Calculated properties

Cu3SiTe4 (I-42m) by r²SCAN+rVV10 -> spectral width of the hyperbolic region 0.00 eV, C* (CIE L*C*h) 8, perceptual lightness L* 57.9, a* (+ red, − green) 3, yellowness (b*) -7, minimum plasma frequency over polarization directions 3.15 eV
luzonite-type As4Ga3In(110) slab by r²SCAN+rVV10 -> γ_surf 0.79 J/m2
MgPt2Zn4 (P4_2/mnm) by DFT (r2SCAN) -> compression modulus 108 GPa
Co2Ga3Y (Cmcm) by DFT (r2SCAN) -> ρ 7.37 g/cm³, E_hull (compound itself excluded from the hull) 53 meV atom⁻¹, energy of cohesion 4.09 eV per atom, DOS at the Fermi level 0.52 per eV per atom
Er2O2Te (I4/mmm) by DFT (r2SCAN) (remark: 4f moments left out) -> net magnetization 0.00 μ_B/atom
N6W5(30-34) slab (P6_3/mcm) by DFT (r2SCAN) -> E_vac − EF 4.36 eV
Cu4YZn (P-6m2) by DFT (r2SCAN) -> net magnetization 0.00 μ_B/atom
manganochromite (manganese(II) chromite) by r²SCAN+U+rVV10 -> formation energy per atom -2.34 eV per atom
RuZn5 (P-62m) by DFT (r2SCAN) -> intrinsic resistivity at 300 K 17.0 μΩ·cm
InLi4Zn3 (P-4m2) by DFT (r2SCAN) -> ρ 4.56 g/cm³, E_hull (compound itself excluded from the hull) 2 meV atom⁻¹, energy of cohesion 1.91 eV per atom, DOS at the Fermi level 0.27 per eV per atom
O11SrTi5 (Pnma) by hybrid DFT (HSE06) -> calculated band-gap energy 4.09 eV
Fe3Ga2Mn3 (P-6m2) by DFT (r2SCAN) -> modulus of elasticity in shear 36 GPa, modulus of elasticity 95 GPa